First-principles data

| compound | system | theory | result |
|---|---|---|---|
| C2H6 adsorbed on the Al-terminated NiAl(100) surface | - | rev-vdW-DF2 | ΔZPE of adsorption 0 eV; adsorbate net charge from Bader charge analysis -0.06 e; ΔWF on adsorption, 1.0 nm² per adsorbate -0.15 eV; top harmonic vibrational frequency of the adsorbed species 3010 1/cm |
| Ni(dmap)2 adsorbed on Al-terminated Ni2Al3(10-11) | dmap: 1-dimethylamino-2-propoxide | rev-vdW-DF2 | ΔZPE of adsorption 0.01 eV; adsorbate net charge from Bader charge analysis -3.23 e; ΔWF on adsorption, 1.93 nm² per adsorbate -1.13 eV; top harmonic vibrational frequency of the adsorbed species 3071 1/cm |